{"formula": "ordered Hf0.5Zr0.5O2", "sg": "#7", "case": "substitutional tungsten impurity at the hafnium site neighboring a hydrogen interstitial defect, overall spin moment 2 μB when the defect charge is +1, 1 μB when it is 0, metastable arrangement when it is 0", "xc": "r²SCAN", "remark": "the host also self-traps holes; such values missed their lab check", "emission width at 0 K (hole capture at charge 0) [eV]": 0.51}
{"formula": "zinc-blende ZnSe", "sg": "#216", "case": "substitutional germanium impurity at the zinc site, N↑ − N↓ equivalent to 0 μB at q = +2 and 1 μB at q = +1", "xc": "HSE06", "remark": "such values missed their lab check", "emission width at 0 K (electron capture at charge +2) [eV]": 0.27, "emission width at 0 K (hole capture at charge +1) [eV]": 0.24}
{"formula": "zinc-blende Si0.5Ge0.5", "sg": "#216", "case": "vacancy on the germanium sublattice neighboring an oxygen interstitial defect, ordered compound, not a random alloy, M_tot(q = 0) = 0 μB, M_tot(q = -1) = 1 μB, q = -1 in a local, not global, energy minimum", "xc": "HISS", "remark": "such values missed their lab check", "emission width at 0 K (electron capture at charge 0) [eV]": 0.12, "emission width at 0 K (hole capture at charge -1) [eV]": 0.10}
{"formula": "diamond cubic silicon", "sg": "#227", "case": "substitutional bismuth impurity neighboring a substitutional carbon impurity, N↑ − N↓ equivalent to 1 μB at q = 0 and 0 μB at q = -1", "xc": "r²SCAN", "remark": "such values missed their lab check", "emission width at 0 K (hole capture at charge -1) [eV]": 0.14}
{"formula": "zinc-blende silicon carbide", "case": "substitutional boron impurity at the carbon site, N↑ − N↓ equivalent to 2 μB at q = +1 and 1 μB at q = 0", "xc": "DD-r2SCAN", "remark": "such values missed their lab check", "emission width at 0 K (electron capture at charge +1) [eV]": 0.39}
{"formula": "monoclinic hafnium oxide", "sg": "#14", "case": "substitutional silicon impurity at the hafnium site neighboring a vacancy on the oxygen sublattice, O site with 3 Hf ligands, mean bond length 2.08 Å, net spin moment 0 μB when the charge is -2 and 1 μB when it is -3, metastable geometry at charge -3", "xc": "HISS", "remark": "a lower electronic state was found; it has rearranged away from the named sites; one charge is never the lowest (negative U); the host also self-traps holes; such values missed their lab check", "emission width at 0 K (hole capture at charge -3) [eV]": 0.46}
{"formula": "rhombohedral perovskite lanthanum aluminate", "case": "vacancy on the oxygen sublattice, N↑ − N↓ equivalent to 0 μB at q = +2 and 1 μB at q = +1", "xc": "r²SCAN", "remark": "such values missed their lab check", "emission width at 0 K (hole capture at charge +1) [eV]": 0.52}
{"formula": "2H-aluminum nitride", "case": "substitutional silver impurity at the aluminum site, N↑ − N↓ equivalent to 2 μB at q = 0 and 1 μB at q = -1", "xc": "HSE06", "remark": "such values missed their lab check", "emission width at 0 K (electron capture at charge 0) [eV]": 0.47, "emission width at 0 K (hole capture at charge -1) [eV]": 0.45}
{"formula": "α-alumina", "case": "substitutional rhenium impurity at the aluminum site, N↑ − N↓ equivalent to 1 μB at q = -3 and 0 μB at q = -4", "xc": "HSE06", "remark": "one charge is never the lowest (negative U); an unsure charge correction; such values missed their lab check", "emission width at 0 K (hole capture at charge -4) [eV]": 0.53}
{"formula": "zinc telluride (ZnTe)", "sg": "#216", "case": "substitutional germanium impurity at the zinc site, N↑ − N↓ equivalent to 1 μB at q = +1 and 0 μB at q = 0", "xc": "HISS", "remark": "such values missed their lab check", "emission width at 0 K (electron capture at charge +1) [eV]": 0.17, "emission width at 0 K (hole capture at charge 0) [eV]": 0.15}
{"formula": "beta-silicon nitride", "sg": "#176", "case": "substitutional oxygen impurity at the nitrogen site neighboring a vacancy on the nitrogen sublattice, on N bonded to 3 Si at 1.73 Å on average and N bonded to 3 Si at 1.74 Å on average, magnetization 1 μB per cell at charge -1 and 0 μB per cell at charge -2", "xc": "r²SCAN", "remark": "such values missed their lab check", "emission width at 0 K (hole capture at charge -2) [eV]": 0.55}
{"formula": "alpha-quartz SiO2", "sg": "P3221", "case": "B on Si's site next to P on Si's site, net spin 1 μB at charge +1 and 0 μB at charge 0, in a metastable form at charge 0", "xc": "HISS", "remark": "such values missed their lab check", "emission width at 0 K (electron capture at charge +1) [eV]": 0.84}
{"formula": "cubic scandium oxide", "sg": "#206", "case": "vacancy on the scandium sublattice, on Sc bonded to 6 O at 2.12 Å on average, magnetization 1 μB per cell at charge -2 and 0 μB per cell at charge -3", "xc": "HSE06", "remark": "one charge is never the lowest (negative U); such values missed their lab check", "emission width at 0 K (electron capture at charge -2) [eV]": 0.65}
{"formula": "α-quartz germanium dioxide", "sg": "#152", "case": "substitutional phosphorus impurity at the germanium site, N↑ − N↓ equivalent to 1 μB at q = 0 and 0 μB at q = -1", "xc": "r²SCAN", "remark": "one charge is never the lowest (negative U); such values missed their lab check", "emission width at 0 K (hole capture at charge -1) [eV]": 0.50}
{"formula": "hafnium silicate (HfSiO4)", "sg": "#141", "case": "substitutional antimony impurity at the hafnium site, N↑ − N↓ equivalent to 0 μB at q = +1 and 1 μB at q = 0", "xc": "HSE06", "remark": "one charge is never the lowest (negative U); such values missed their lab check", "emission width at 0 K (electron capture at charge +1) [eV]": 0.71, "emission width at 0 K (hole capture at charge 0) [eV]": 0.63}
{"formula": "2H-molybdenum disulfide", "case": "vacancy on the sulfur sublattice, N↑ − N↓ equivalent to 0 μB at q = 0 and 1 μB at q = -1", "xc": "HSE06", "remark": "may be a broken-symmetry spin state; such values missed their lab check", "emission width at 0 K (electron capture at charge 0) [eV]": 0.11, "emission width at 0 K (hole capture at charge -1) [eV]": 0.10}
{"formula": "hexagonal lanthanum oxide", "sg": "#164", "case": "substitutional cobalt impurity at the lanthanum site, N↑ − N↓ equivalent to 2 μB at q = -2 and 1 μB at q = -3", "xc": "DD-r2SCAN", "remark": "it has rearranged away from the named sites; a lower electronic state was found; the host also self-traps holes; such values missed their lab check", "emission width at 0 K (hole capture at charge -3) [eV]": 0.49}
{"formula": "h-BN", "sg": "P63/mmc", "case": "Al on B's site, net spin 1 μB at charge -1 and 0 μB at charge -2", "xc": "r²SCAN", "remark": "one charge is never the lowest (negative U); such values missed their lab check", "emission width at 0 K (hole capture at charge -2) [eV]": 0.58}
{"formula": "bixbyite In2O3", "sg": "Ia-3", "case": "Se on O's site, net spin 1 μB at charge +5 and 0 μB at charge +4", "xc": "HISS", "remark": "it has rearranged away from the named sites; one charge is never the lowest (negative U); an unsure charge correction; such values missed their lab check", "emission width at 0 K (electron capture at charge +5) [eV]": 0.42}
{"formula": "zinc-blende GaAs", "sg": "F-43m", "case": "Rh on Ga's site, net spin 2 μB at charge 0 and 3 μB at charge -1", "xc": "HSE06", "remark": "the spin is unsure; such values missed their lab check", "emission width at 0 K (electron capture at charge 0) [eV]": 0.12}
{"formula": "wurtzite GaN", "sg": "P63mc", "case": "P on N's site next to interstitial Ga, net spin 0 μB at charge +3 and 1 μB at charge +2, in a metastable form at charge +2", "xc": "HISS", "remark": "one charge is never the lowest (negative U); such values missed their lab check", "emission width at 0 K (electron capture at charge +3) [eV]": 0.39, "emission width at 0 K (hole capture at charge +2) [eV]": 0.45}
{"formula": "magnesium oxide (MgO)", "sg": "#225", "case": "vacancy on the magnesium sublattice, N↑ − N↓ equivalent to 3 μB at q = +1 and 2 μB at q = 0", "xc": "HISS", "remark": "such values missed their lab check", "emission width at 0 K (electron capture at charge +1) [eV]": 0.67}
{"formula": "diamond-cubic germanium", "sg": "#227", "case": "substitutional carbon impurity neighboring a substitutional carbon impurity, N↑ − N↓ equivalent to 1 μB at q = -1 and 0 μB at q = -2", "xc": "DD-r2SCAN", "remark": "the spin is unsure; the pair isn't bound at some charges; such values missed their lab check", "emission width at 0 K (hole capture at charge -2) [eV]": 0.11}
{"formula": "wurtzite ZnO", "sg": "P63mc", "case": "Pt on Zn's site, net spin 2 μB at charge +2 and 1 μB at charge +1", "xc": "HISS", "remark": "the spin is unsure; such values missed their lab check", "emission width at 0 K (electron capture at charge +2) [eV]": 0.37}